According to PBE0-D3(BJ), the gas-phase reaction NiCl2(OH2) → NiCl2 + H2O (remark: this method missed its lab check) has a bond dissociation enthalpy at 298 K of 74.3 kJ/mol and a reaction entropy at 298 K and 1 bar of 112 J/(mol K). According to ωB97M(2)//PBE0-D3(BJ), the gas-phase reaction ScCl2(OiPr) → ScCl2 + OiPr (remark: not checked against measurements) has a bond dissociation enthalpy at 298 K of 501.2 kJ/mol. According to PBE0-D3(BJ), the gas-phase reaction Sr(dmae)2 → Sr(dmae) + dmae (dmae: 2-dimethylaminoethoxo) (remark: not checked against measurements) has a bond dissociation enthalpy at 298 K of 399.7 kJ/mol and a reaction entropy at 298 K and 1 bar of 202 J/(mol K). At the ωB97M-V//PBE0-D3(BJ) level, the gas-phase reaction InH2(NHtBu) → InH2 + NHtBu (remark: not checked against measurements) shows a bond dissociation enthalpy at 298 K of 298.5 kJ/mol, a Gibbs energy of reaction at 298 K and 1 bar of 247 kJ/mol, a Gibbs energy of reaction at 500 K and 1 bar of 211 kJ/mol and a Gibbs energy of reaction at 700 K and 1 bar of 176 kJ/mol. According to ωB97M(2)//PBE0-D3(BJ), the gas-phase reaction TaCl4(NHiPr) → TaCl4 + NHiPr (remark: not checked against measurements) has a bond dissociation enthalpy at 298 K of 349.6 kJ/mol. According to CCSD(T)//PBE0-D3(BJ), the gas-phase reaction ZrCl4(CO) → ZrCl4 + CO (remark: not checked against measurements) has a bond dissociation enthalpy at 298 K of 20.2 kJ/mol. According to ωB97M(2)//PBE0-D3(BJ), the gas-phase reaction AuMe(CO) → AuMe + CO (remark: this method missed its lab check) has a bond dissociation enthalpy at 298 K of 142.5 kJ/mol. According to CCSD(T)//PBE0-D3(BJ), the gas-phase reaction AlCl(NMe2)2 → AlCl(NMe2) + NMe2 (remark: not checked against measurements) has a bond dissociation enthalpy at 298 K of 384.5 kJ/mol. According to CCSD(T)//PBE0-D3(BJ), the gas-phase reaction NiI → Ni + I (remark: spin-orbit coupling is treated only roughly; a ground state's spin is unsure) has a bond dissociation enthalpy at 298 K of 261.2 kJ/mol. At the PBE0-D3(BJ) level, the gas-phase reaction RhCp(CO)(PF3) → RhCp(PF3) + CO (remark: not checked against measurements; a ground state's spin is unsure) shows a bond dissociation enthalpy at 298 K of 248.8 kJ/mol and a reaction entropy at 298 K and 1 bar of 158 J/(mol K). At the r²SCAN-D4//PBE0-D3(BJ) level, the gas-phase reaction Co(Me-amd)3 → Co(Me-amd)2 + Me-amd (Me-amd: N,N'-dimethylacetamidinato) (remark: not checked against measurements; the functionals disagree widely; a ground state's spin is unsure) shows a bond dissociation enthalpy at 298 K of 218.4 kJ/mol. At the ωB97M(2)//PBE0-D3(BJ) level, the gas-phase reaction InH2Br → InH2 + Br (remark: not checked against measurements) shows a bond dissociation enthalpy at 298 K of 361.6 kJ/mol. At the r²SCAN-D4//PBE0-D3(BJ) level, the gas-phase reaction ZrCl4(PH3) → ZrCl4 + PH3 (remark: not checked against measurements) shows a bond dissociation enthalpy at 298 K of 38.9 kJ/mol. At the r²SCAN-D4//PBE0-D3(BJ) level, the gas-phase reaction InMe2(nPr) → InMe2 + nPr (remark: not checked against measurements) shows a bond dissociation enthalpy at 298 K of 219.7 kJ/mol. At the ωB97M-V//PBE0-D3(BJ) level, the gas-phase reaction Ti(SiMe3)4 → Ti(SiMe3)3 + SiMe3 (remark: not checked against measurements) shows a bond dissociation enthalpy at 298 K of 197.3 kJ/mol, a Gibbs energy of reaction at 298 K and 1 bar of 135 kJ/mol, a Gibbs energy of reaction at 500 K and 1 bar of 93 kJ/mol and a Gibbs energy of reaction at 700 K and 1 bar of 52 kJ/mol. According to PBE0-D3(BJ), the gas-phase reaction TiH(OMe)3 → Ti(OMe)3 + H (remark: not checked against measurements) has a bond dissociation enthalpy at 298 K of 239.1 kJ/mol and a reaction entropy at 298 K and 1 bar of 150 J/(mol K). At the r²SCAN-D4//PBE0-D3(BJ) level, the gas-phase reaction SBr2 → SBr + Br (remark: not checked against measurements) shows a bond dissociation enthalpy at 298 K of 204.4 kJ/mol. At the ωB97M-V//PBE0-D3(BJ) level, the gas-phase reaction ZrCp(OiPr)3 → ZrCp(OiPr)2 + OiPr (remark: not checked against measurements) shows a bond dissociation enthalpy at 298 K of 451.0 kJ/mol, a Gibbs energy of reaction at 298 K and 1 bar of 393 kJ/mol, a Gibbs energy of reaction at 500 K and 1 bar of 351 kJ/mol and a Gibbs energy of reaction at 700 K and 1 bar of 310 kJ/mol. At the ωB97M-V//PBE0-D3(BJ) level, the gas-phase reaction AsMe2(NMe2) → AsMe2 + NMe2 (remark: not checked against measurements) shows a bond dissociation enthalpy at 298 K of 236.8 kJ/mol, a Gibbs energy of reaction at 298 K and 1 bar of 181 kJ/mol, a Gibbs energy of reaction at 500 K and 1 bar of 144 kJ/mol and a Gibbs energy of reaction at 700 K and 1 bar of 107 kJ/mol. According to ωB97M-V//PBE0-D3(BJ), the gas-phase reaction Pb(NMe2)4 → Pb(NMe2)3 + NMe2 (remark: not checked against measurements) has a bond dissociation enthalpy at 298 K of 103.7 kJ/mol, a Gibbs energy of reaction at 298 K and 1 bar of 42 kJ/mol, a Gibbs energy of reaction at 500 K and 1 bar of -3 kJ/mol and a Gibbs energy of reaction at 700 K and 1 bar of -48 kJ/mol. At the PBE0-D3(BJ) level, the gas-phase reaction ZrH2 → ZrH + H (remark: not checked against measurements; a ground state's spin is unsure; spin-orbit coupling is treated only roughly) shows a bond dissociation enthalpy at 298 K of 283.5 kJ/mol and a reaction entropy at 298 K and 1 bar of 94 J/(mol K). At the ωB97M(2)//PBE0-D3(BJ) level, the gas-phase reaction InEt3 → InEt2 + Et (remark: not checked against measurements) shows a bond dissociation enthalpy at 298 K of 244.6 kJ/mol. At the r²SCAN-D4//PBE0-D3(BJ) level, the gas-phase reaction LaCp2(CF3) → LaCp2 + CF3 (remark: not checked against measurements) shows a bond dissociation enthalpy at 298 K of 314.9 kJ/mol. According to CCSD(T)//PBE0-D3(BJ), the gas-phase reaction ZrH4 → ZrH3 + H (remark: not checked against measurements) has a bond dissociation enthalpy at 298 K of 306.7 kJ/mol.